With RPA on r2SCAN's orbitals, we obtain for an extra Al atom in amorphous Ta2O5 (charge +3, mean over cells) (remark: not checked against measurements; a learned potential made the glass; a lower path may be missing; from 1 of 3 cells) a change from r2SCAN in the barrier to migrate 10 Å from the lowest site of 0.06 eV.
With scalar-relativistic r2SCAN, we obtain for a free pair of neutral neon and manganese atoms (lowest-energy spin-unrestricted solution found) a net number of unpaired spins at a separation of 1.5 Å of 5, a net number of unpaired spins at a separation of 1.6 Å of 5, a net number of unpaired spins at a separation of 1.8 Å of 5, a net number of unpaired spins at a separation of 2 Å of 5, a net number of unpaired spins at a separation of 2.2 Å of 5 and a net number of unpaired spins at a separation of 2.4 Å of 5.
With r2SCAN with HSE06 band edges, we obtain for zirconium on the beryllium site (Zr_Be) in wurtzite BeO (space group P63mc) (remark: less sure for a partly filled d or f shell; the host's gap may be too narrow) a donor level (+/0) above Ev of 6.42 eV and a donor level (+/0) below Ec of 3.15 eV.
With DFT (r2SCAN), we obtain for a Zn atom (bonded to 4 O; to 5 O without the defect; 2.41 Å from the defect) at interstitial H (charge -1; as a hydroxyl; nearest metals Zn at 2.4 Å, Ga at 2.5 Å, Ga at 2.5 Å, In at 2.7 Å and Zn at 3.2 Å) in amorphous InGaZnO4 (remark: such values missed their lab check; a learned potential made the glass; metals trap two of the electrons, and in HSE06 such forms are almost never as stable as charge +1; includes a lasting rearrangement of the glass) a ⁶⁷Zn C_Q of 25.5 MHz and an EFG tensor asymmetry of 0.36.
Calculations on gaseous CCl2 (name: dichloromethylene) with ωB97X-D3(BJ) yield a distance between the central C atom and a coordinating Cl atom of 1.705 Å and a Cl–C–Cl angle of 109 degrees.
With ωB97X-D3(BJ), we obtain for the transition structure for RhHCl4 formation from RhCl3 and HCl by gas-phase oxidative addition (reaction in the triplet state) a length of the breaking Cl–H bond of 1.78 Å, an order of the breaking chlorine-hydrogen bond from Mayer analysis of 0.30, a r_Rh–Cl (forming bond) of 2.26 Å, a Mayer bond order (MBO) of the Rh–Cl bond being formed of 0.78, a r_Rh–H (forming bond) of 1.54 Å and a Mayer bond order (MBO) of the Rh–H bond being formed of 0.67.
With transition-state theory on rev-vdW-DF2//r2SCAN+rVV10, we obtain for bis(2,4-dimethylpentadienyl)ruthenium adsorbed on AlN(0001), with NH2 on three in four of the top Al atoms and NH3 on the rest (1.00 nm² cell, gas at 10 Pa) (remark: not checked against measurements; the polar slab has an unscreened field) a log10(θ) at adsorption-desorption equilibrium for the intact molecule, 250 °C, reactions ignored of -8.4.
With transition-state theory on ωB97M-V//r2SCAN+rVV10, we obtain for the reaction Si3H8(g) + H* → SiH3* + Si2H6(g) (exchange with a surface group; the molecule's Si atom gives one of its own H atoms to the leaving group, and takes the surface's) at a surface Si atom that is rebonded to a step on Si(001)-(2×1)-H surface with SB steps (rebonded) (slab model with a 4.73 nm² lateral cell) (remark: not checked against measurements; a lower path may exist) a log10 k (s⁻¹) for barrier crossing from the adsorbed state, 800 °C of 3.7 and a log10 k (s⁻¹) for barrier crossing from the adsorbed state, 1000 °C of 5.1.
Calculations on the gas-phase reaction SnI4 → SnI3 + I with PBE0-D3(BJ) yield a bond dissociation enthalpy (BDE) at 298 K of 215.6 kJ/mol and a reaction entropy change at 298 K, 1 bar of 153 J/(mol K).
Calculations on Ti at the (20-21)[1-210] symmetric tilt grain boundary in hcp Ru (substituting for Ru, 4.18 solute atoms per nm²) with r2SCAN + Landauer transport (remark: this method missed its lab check on pure metals' clean boundaries; may not be converged) yield an increase in resistance-area product over the clean boundary of 0.173 fΩ m², a RA product of 0.639 fΩ m², a mean electron reflectivity of 49.0 % and a ballistic Landauer conductance per unit area of 0.7668 ×10¹⁵ S/m².
With DFT (r2SCAN), we obtain for fluorine trapped by the silicon vacancy in palladium silicide (Pd2Si) (space group P-62m) (the lowest of the inequivalent Si sites, F next to 1 Si, host Si displaced off the lattice sites, including the vacancy's formation, F taken from HF with release of H2, removed Si referred to the pure element) (remark: not checked against measurements) an energy of solution ΔE_sol (ZPE not included) of 3.13 eV and a zero-point-corrected energy of solution ΔE_sol of 3.07 eV.
With LAK + Landauer transport, we obtain for the (30-31)[1-210] symmetric tilt grain boundary of hcp Re (remark: the same calculation in r2SCAN missed its lab check; may depend on the cell's size) a RA product of 1.28 fΩ m², a mean electron reflectivity of 57.0 % and a ballistic Landauer conductance per unit area of 0.4464 ×10¹⁵ S/m².
Calculations on Ir_2/SiO2(101) (α-cristobalite, 4.9 Si-CH3 nm⁻²) (most stable configuration found, no reaction with the surface) with DFT-PBEsol (remark: the same calculation in r2SCAN+rVV10 missed its lab check; rests on an intact structure that is metastable against reacting with the surface) yield a cluster binding energy per atom vs. separated adatoms on the surface (positive = bound) of 2.62 eV, a single-atom removal energy, referenced to an isolated adatom on the surface of 5.23 eV, an energy per atom above the bulk-metal reference of 5.22 eV and a cluster binding energy per atom with respect to atoms in vacuum (> 0 if bound) of 3.16 eV.
Calculations on perovskite-type SrTiO3 in which yttrium replaces 6 of the strontium atoms and aluminum replaces 6 of the titanium atoms in 8 formula units (one quasi-random cell, stress-free, space group Pm, pseudocubic axes a ≤ b ≤ c, single domain at 0 K and fixed strain) with DFT (LDA) (remark: the same calculation in r2SCAN+rVV10 missed its lab check; omits the quantum motion that keeps real SrTiO3 non-polar) yield a smallest principal component of the static permittivity tensor of 19.8, an intermediate principal static dielectric constant of 22.1 and an ε_static (largest eigenvalue) of 24.6.
Calculations on Cu at the Ir(111)/TiN(111) coincidence interface with Ti-terminated TiN (area per solute 1.02 nm², supercell with 16:13 surface cells, rotation angle 13.9°, in-plane strains in TiN of 0.8% and 0.8%) with DFT-PBEsol (remark: not checked against measurements; an idealized interface, with no sites tried inside the TiN) yield a minimum segregation energy over all sites, relative to a substitutional site in bulk Ir (negative if bound) of -0.24 eV.
With RPBE//rev-vdW-DF2, we obtain for the reaction TaCp(CO)4* + H* → Ta(CO)4* + CpH* on Si-terminated TaSi2(10-12) (remark: the surface itself rearranges; a lower path, on which other bonds change too, may exist; DFT didn't follow the whole path) an activation barrier with respect to the separately adsorbed reactants of 1.36 eV.
With ωB97M-V//ωB97X-D3(BJ), we obtain for the dissociative (e,2e) reaction of gas-phase SiCl2(OSiH3) leading to neutral SiCl2 and structurally rearranged SiH3O⁺ (remark: not checked against measurements) a thermochemical threshold at 0 K of 9.74 eV.
Calculations on CH2 adsorbed on Al-terminated RuAl(100) precovered with 5.6 CH3 per nm² (1.07 nm² cell) with rev-vdW-DF2 yield a nearest-neighbour C_ads–Al_surf distance of 2.02 Å and a C–H bond length in the adsorbate of 1.10 Å.
With B2GP-PLYP-D3(BJ)//ωB97X-D3(BJ), we obtain for the gas-phase ion-pair dissociation e⁻ + CH2F2 → CHF2⁺ + H⁻ + e⁻ (remark: not checked against measurements) a thermochemical threshold at 0 K of 12.41 eV.
Calculations on benzotriazole adsorbed on bare cubic TaN(100), distorted (coverage 0.65 × 10¹⁴ cm⁻², molecular state) with rev-vdW-DF2 (remark: the same calculation in r2SCAN+rVV10 missed its lab check; the thin slab distorts; the surface is metastable, as it has a lower form) yield an adsorption energy (negative if bound) of -2.29 eV.
Calculations on an O vacancy with added F near the interface of orthorhombic Hf0.5Zr0.5O2(100) on amorphous SiO2 (offset 0.7 Å from interface no. 1 toward the interior of the orthorhombic Hf0.5Zr0.5O2) with TASK (remark: one site in one model; the same calculation in HSE06 missed its lab check) yield an ε(+1/0) − E_VBM (orthorhombic Hf0.5Zr0.5O2) of 5.09 eV and an ε(0/-1) − E_VBM (orthorhombic Hf0.5Zr0.5O2) of 5.13 eV.
Calculations on XeF2 adsorbed on hydroxylated monoclinic ZrO2(-111), with 4.5 bridging OH per nm² (coverage 0.75 per nm², reacted: split into Xe (unbound) and 2 × F (on Zr), 2 Xe-F bonds opened) with RPBE-D3//r2SCAN+rVV10 (remark: not checked against measurements; other products may be lower) yield an adsorption energy with surface reaction, referenced to the gas-phase molecule (exothermic negative) of -2.71 eV.
Calculations on molybdenum diffusion by exchange with a vacancy in tungsten silicide (WSi2) (space group I4/mmm) (replacing tungsten, with a tungsten-site vacancy as its partner) with RPBE on r2SCAN geometries (remark: not checked against measurements; may not be converged with the cell's size; a structure wasn't relaxed in its final electronic state) yield an Eb(solute–vacancy), with Eb > 0 for attraction of 0.02 eV.
With DFT (r2SCAN), we obtain for vacancy-compensated Mg-doped Pca2₁ Hf0.5Zr0.5O2, Mg on 3.12% of cation sites and vacancies on 1.56% of O sites ((111) film, -1% biaxial strain, one Zr16Hf15MgO63 SQS, lowest-barrier unconstrained switching path found, 32 f.u.) (remark: not checked against measurements) a ferroelectric switching barrier of 29.7 meV per formula unit.